{"formula": "triclinic HPRb", "sg": "P1", "xc": "SevenNet-0 (machine-learned potential)", "remark": "doubtful: it relaxed to a cell whose proportions differ from the given one's by over 8%", "formation energy per atom [eV/atom]": -0.39}
{"formula": "rhombohedral Ag₂HfO₆Te", "sg": "R3", "xc": "HSE06 hybrid DFT", "a-axis length [Å]": 5.425, "c-axis lattice parameter [Å]": 16.56, "crystal density [g/cm3]": 7.291, "mean NN distance [Å]": 2.035}
{"formula": "Li2ZnSiO4", "sg": "C2/m", "xc": "r2SCAN meta-GGA", "Li-site bond length averaged over the 2 nearest neighbours [Å]": 1.977}
{"formula": "wolframite-type indium orthotantalate", "xc": "HSE06 hybrid DFT", "computed direct gap Eg,dir [eV]": 5.444, "mh* (harmonic average over directions) [m_0]": 1.889}
{"formula": "Cu2GaMnSe4", "sg": "Ama2", "xc": "HSE06 hybrid DFT", "remark": "not the ground state", "computed band gap [eV]": 0.00}
{"formula": "orthorhombic InV₃", "sg": "Cmcm", "xc": "HISS+SOC", "computed band gap [eV]": 0.00, "observed": "InV3 (A15, Pm-3n): band gap 0 eV (a metal, no gap)"}
{"formula": "C3H6CrN2O6", "sg": "P21/m", "case": "at 2 GPa", "xc": "r²SCAN+rVV10", "remark": "without LO-TO splitting", "highest Γ-point phonon frequency [cm-1]": 3658}
{"formula": "TiPtNiZn", "sg": "I-4m2", "xc": "SevenNet-0 (machine-learned potential)", "remark": "doubtful: it relaxed to a cell whose proportions differ from the given one's by over 8%", "bulk modulus B [GPa]": 161}